Computed values

Na7NbP4 in Pmn2_1, #31
functional: HSE
calculated smallest valence-to-conduction band separation at the same k-point: 2.01 eV
calculated E_g^SOC: 1.89 eV

LiSc2Cl6 in R3
functional: HSE
calculated smallest valence-to-conduction band separation at the same k-point: 1.78 eV

KNaPb2F6 in P2_1/c, #14
functional: r²SCAN
calculated smallest valence-to-conduction band separation at the same k-point: 4.18 eV
calculated E_g^SOC: 3.90 eV

Ba3Ce2ZrAs6 in C2/m, #12
functional: HSE
calculated smallest valence-to-conduction band separation at the same k-point: 0.96 eV
calculated E_g^SOC: 0.51 eV

LiTlPbO4 in Imma
functional: HSE
calculated smallest valence-to-conduction band separation at the same k-point: 1.96 eV
calculated E_g^SOC: 1.96 eV
calculated direct gap E_g,dir with spin-orbit coupling included: 1.96 eV

RbLi2AcBr6 in R-3, #148
functional: r2SCAN+rVV10
calculated smallest valence-to-conduction band separation at the same k-point: 5.21 eV
calculated E_g^SOC: 5.03 eV

CsC2N5 in C2/c, #15
functional: r²SCAN
calculated smallest valence-to-conduction band separation at the same k-point: 4.69 eV

farringtonite-type Co3(PO4)2
functional: HSE
calculated smallest valence-to-conduction band separation at the same k-point: 4.74 eV